Calculated properties

YBi3O2S4 (Cm) by r2SCAN (remark: doubtful: the cell and its end members may not have kept one structure) → ΔH<sub>mix</sub> relative to Bi<sub>2</sub>OS<sub>2</sub> (Ibam) and Y<sub>2</sub>OS<sub>2</sub> (Ibam) 8.072 meV per atom